Simulation summary

Crystal; Space group; Method; Computed E_gap [eV]
BiSn2InLiCs3; P212121; HSEsol; 1.33
Be4SiC3; R-3m; HSE06; 1.87
AuGeSe3; Pm; r2SCAN+rVV10; 0.84
LaMnHfO5; Cc; r2SCAN+U; 0.00
Mg2VO3; Cm; r2SCAN+U; 2.29
WRu2O6; P321; r2SCAN+U; 0.85
ZnBeBPN4; I-4; DD-RSH-CAM with spin-orbit coupling; 5.73
Ta2Sn4Zr2O13; P1; HSE06; 2.26
Ag18K4Te11; Fm-3m; HSE06; 0.00
LiH; F-43m; HSEsol; 5.13
TaF; R-3m; r²SCAN; 0.00
ZrY2GeSe6; P2/c; HSE06+D3; 0.93